bare Cu(110), reaction Ru(tmm)(CO)3 → Ru(CO)3* + tmm* (Ru(tmm)(CO)3 = tricarbonyl(trimethylenemethane)ruthenium), 1.08 nm² cell, gas at 10 Pa by transition-state theory on rev-vdW-DF2//r²SCAN+rVV10 (remark: this method missed its lab check on sticking probabilities; a higher saddle may lie on the way; crowded by its periodic images; the adsorbed molecule has a nearly broken bond; the product can fall back, so it assumes a further step that takes 1 s) => log10 of the net rate per site in s⁻¹ at 150 °C, ignoring competing reactions 4.0, log10 of the net rate per site in s⁻¹ at 250 °C, ignoring competing reactions 3.7, log10 of the net rate per site in s⁻¹ at 350 °C, ignoring competing reactions 3.3, log10 of the net rate per site in s⁻¹ at 450 °C, ignoring competing reactions 2.8